Computed values

Calculations on Ir2RhMo (space group P3m1, #156) (on the lattice of MoRhCo2) with GGA-PBEsol yield an average nearest-neighbor distance ⟨dNN⟩ of 2.546 Å and an avg. NN distance at the Ir site (12 neighbors) of 2.617 Å.

Calculations on Ni3SO6 (space group R3, #146) (spins ferromagnetic) with r²SCAN yield a calculated VBM–CBM gap of 1.5 eV.

Calculations on PrVNbO6 (space group C2) with PBE+U yield a lattice constant a of 11.14 Å, a cell length b of 8.850 Å, a lattice parameter c of 5.320 Å and a conventional unit-cell parameter β of 115.0 °.

With PBEsol+D3, we obtain for ordered LiBr0.75Cl0.25 (space group Pm-3m, #221) a calculated VBM–CBM gap of 5.4 eV.

Calculations on ordered Sn0.25Si0.75C (space group P-43m, #215) (-1% uniaxial strain along [111]) with GGA-PBEsol yield an average volume per atom of 11 Å^3/atom.

With PET-OMat-S (machine-learned potential), we obtain for TiNbSr2O6 (space group P4/mmm, #123) (+0.5% biaxial strain in the (001) plane) an E_strained − E_unstrained of 0.678 meV/atom and an average in-plane stress (tensile positive) of 1.653 GPa.

With GGA-PBE, we obtain for CoAg2Al (space group P3m1) (spins alternating (10-10) planes) a DOS within ~0.4 eV of EF of 0.709 states/eV per atom, a maximum local spin moment of 0.959 μ_B and an E − E(FM start) of 55.18 meV per Co atom.

Calculations on Co2SrO3 (space group Cmmm, #65) (spins ferromagnetic) with GGA-PBE yield a DOS within ~0.4 eV of EF of 0.852 states/eV per atom, a spin polarization around the Fermi energy of -69.03 % and a maximum local spin moment of 1.455 μ_B.

With LDA, we obtain for Al3As2Sb (space group Imm2, #44) (+3.38% shear strain between [100] and [001]) a calculated VBM–CBM gap of 1.0 eV.

Calculations on VInSe4 (space group P3m1, #156) (no spin) with PBE+D3(BJ) (remark: doubtful) yield a DOS within ~0.4 eV of EF of 0.738 states/eV per atom.

Calculations on Zn5MgO6 (space group Cm, #8) (-3% uniaxial strain along [100]) with GGA-PBEsol yield an average volume per atom of 12 Å^3/atom.

Calculations on hcp magnesium (space group P6_3/mmc, #194) (-0.8% biaxial strain in the (11-20) plane) with GGA-PBEsol yield a lowest zone-centre optic mode frequency (negative when imaginary) of 129.2 cm⁻¹.